First-principles data

| Formula | System | Functional | Remark | Result |
|---|---|---|---|---|
| gaseous SiEt3 | name: triethylsilicon | binary-encounter-Bethe (BEB) theory on G0W0 levels//ωB97X-D3(BJ) | this method missed its lab check | maximum total EI cross section 22.4 Å² |
| gaseous Hf(GeH3)(NMe2)3 | name: tris(dimethylamido)(germyl)hafnium | binary-encounter-Bethe (BEB) theory on G0W0 levels//ωB97X-D3(BJ) | not checked against measurements | maximum total EI cross section 36.3 Å²; electron energy at the ionization cross section maximum 68 eV |
| gaseous Ti(GeH3)(NMe2)3 | name: tris(dimethylamido)(germyl)titanium | binary-encounter-Bethe (BEB) theory on G0W0 levels//ωB97X-D3(BJ) | not checked against measurements | maximum total EI cross section 35.7 Å²; electron energy at the ionization cross section maximum 70 eV |
| gaseous Zn(NEt2)2 | name: bis(diethylamido)zinc | binary-encounter-Bethe (BEB) theory on G0W0 levels//ωB97X-D3(BJ) | this method missed its lab check | maximum total EI cross section 31.6 Å² |
| gaseous InMe2(NiPr2) | name: (diisopropylamido)dimethylindium | binary-encounter-Bethe (BEB) theory on Hartree-Fock orbitals with an ωB97M-V threshold | this method missed its lab check | maximum total EI cross section 28.5 Å² |
| gaseous SeMePh | name: methyl(phenyl)selenium | binary-encounter-Bethe (BEB) theory on Hartree-Fock orbitals with an ωB97M-V threshold | this method missed its lab check | maximum total EI cross section 19.6 Å² |
| gaseous LaEt3 | name: triethyllanthanum | binary-encounter-Bethe (BEB) theory on Hartree-Fock orbitals with an ωB97M-V threshold | not checked against measurements | maximum total EI cross section 24.0 Å²; electron energy at the ionization cross section maximum 68 eV |
| gaseous Ti(iPr)Cl3 | name: trichloro(isopropyl)titanium | binary-encounter-Bethe (BEB) theory on G0W0 levels//ωB97X-D3(BJ) | not checked against measurements | maximum total EI cross section 22.4 Å²; electron energy at the ionization cross section maximum 72 eV |
| gaseous GaCpCl2 | name: dichloro(cyclopentadienyl)gallium | binary-encounter-Bethe (BEB) theory on Hartree-Fock orbitals with an ωB97M-V threshold | this method missed its lab check | maximum total EI cross section 18.9 Å² |
| gaseous InMe3(NCMe) | name: (acetonitrile)trimethylindium | binary-encounter-Bethe (BEB) theory on G0W0 levels//ωB97X-D3(BJ) | this method missed its lab check | maximum total EI cross section 22.0 Å² |
| gaseous AsH(NMe2) | name: (dimethylamido)hydridoarsenic | binary-encounter-Bethe (BEB) theory on G0W0 levels//ωB97X-D3(BJ) | this method missed its lab check | maximum total EI cross section 13.2 Å² |
| gaseous VH(vinyl)3 | name: hydridotrivinylvanadium | binary-encounter-Bethe (BEB) theory on G0W0 levels//ωB97X-D3(BJ) | not checked against measurements | maximum total EI cross section 21.1 Å²; electron energy at the ionization cross section maximum 72 eV |
| gaseous InH3(PMe3) | name: trihydrido(trimethylphosphine)indium | binary-encounter-Bethe (BEB) theory on G0W0 levels//ωB97X-D3(BJ) | this method missed its lab check | maximum total EI cross section 19.0 Å² |
| gaseous MnCp(CO)2(N2) | name: dicarbonyl(cyclopentadienyl)(dinitrogen)manganese | binary-encounter-Bethe (BEB) theory on Hartree-Fock orbitals with an ωB97M-V threshold | not checked against measurements | maximum total EI cross section 21.3 Å²; electron energy at the ionization cross section maximum 90 eV |
| gaseous c-C6H12 | name: cyclohexane | binary-encounter-Bethe (BEB) theory on G0W0 levels//ωB97X-D3(BJ) | this method missed its lab check | maximum total EI cross section 17.1 Å² |
| gaseous SiF2(SMe) | name: difluoro(methanethiolato)silicon | binary-encounter-Bethe (BEB) theory on Hartree-Fock orbitals with an ωB97M-V threshold | this method missed its lab check | maximum total EI cross section 10.3 Å² |